Calculated properties

Q: What does LAK on r²SCAN geometries give for Sb-site-doped InSb (F-43m) with 4.5×10²⁰ C atoms per cm³ (3.12% of that sublattice) (periodically repeated neutral impurity, at the pure host's r2SCAN+rVV10 lattice constants, SOC not included) (remark: not checked against measurements)?
A: The doped-to-undoped band velocity ratio at the Fermi surface, corrected for supercell band folding is 0.96, the band-unfolding weight on the Fermi surface is 93 %, the C-derived fraction of the band at the Fermi level EF is 0.8 % and the fraction of the band on the replaced host atom prior to doping, at the Fermi surface is 2.4 %.

Task: estimate the HSE06 on r²SCAN geometries result for Ge-doped cubic SrTiO3 (Pm-3m) with 6.25% of the Ti sites substituted (1.0×10²¹ cm⁻³) (neutral dopants on a regular lattice, r2SCAN cell of the dopant-free crystal, SOC off) (remark: not checked against measurements).
Answer: zone-folding-corrected conduction-band group velocity relative to the undoped band's, at the Fermi level that one electron per dopant would give 0.97, unfolded conduction band (CB) weight at the Fermi level for an electron density equal to the dopant density 77 %, Ge contribution to the conduction band at the energy reached by filling it with one electron per dopant 0.1 % and host CB weight on the substitution site before doping (at EF for one electron per dopant) 6.1 %